Al7Cu2NiPt2 (Cm) by r2SCAN+rVV10+SOC -> density of states within about 0.4 eV of the Fermi level 0.413 states/eV per atom
BiLuSr2O6 (C2/m), neutral interstitial Sr, pure-element reservoirs, 30-atom supercell by SevenNet-0 (machine-learned potential) -> defect formation energy 0.53 eV
InGa6AlSb8 (P1), neutral In-on-Sb antisite (site 5 of 8), 32-atom cell, from the pure elements by r²SCAN -> defect formation energy 1.40 eV
InZr2N MAX phase, W substituting for Zr, 1 of 16 replaced by HSE06 -> density of states within about 0.4 eV of the Fermi level 0.330 states/eV per atom
Sb2SeTe2 (C2/m), ultrathin sheet, 2 monolayers by r2SCAN+D3(BJ) -> mean electron mass 0.12 electron masses
Ga3Pt2Sc3(10-10) (P-62m), 6.1 Å slab by PBEsol -> surface energy 1.73 J/m²
InCu2Se2S (Cc), neutral S on the Se site (next to 2 Cu and 2 In), pure-element reservoirs, 36-atom supercell by PET-OMAD-S (machine-learned potential) -> defect formation energy -0.19 eV
Ti2WRh (P4/mmm), (110) surface, 8.7 Å film by LDA -> work function 4.70 eV
Be2CaP2 (P-3m1) by HSE06 -> calculated band gap 1.39 eV
V2MgO4 (I4_1/amd), Cr substituting for vanadium, 1 of 8 replaced by r²SCAN -> net spin moment of the cell 1 μB, largest spin moment on one atom 2.529 μB
Al5Ga3N7As (Cm), Zn substituting for Ga (site 1 of 3), 1 of 6 replaced by HSE06 (remark: doubtful: the cell isn't fully relaxed) -> density of states within about 0.4 eV of the Fermi level 0.015 states/eV per atom
Cs2KInCl6 (Fm-3m) by r2SCAN+rVV10 -> calculated widest gap near the Fermi level 4.365 eV, calculated gap between filled and empty levels 4.365 eV
ZnBeSi2P4 (I-4), In substituting for Zn, 1 of 5 replaced by LDA -> calculated widest gap near the Fermi level 1.263 eV, calculated gap between filled and empty levels 0.000 eV
InNiRuZr(1 1 0) (F-43m), 6.7 Å slab by HSE06 -> work function 4.22 eV
laitakarite (Bi4Se2S) by r²SCAN -> density of states within about 0.4 eV of the Fermi level 0.133 states/eV per atom
Zr5Si4 (P6_3/mcm), neutral Si-site vacancy (8-fold site), Si-rich environment, 36 atoms per supercell by LDA (remark: doubtful: it includes the strain energy of another functional's geometry) -> defect formation energy 1.61 eV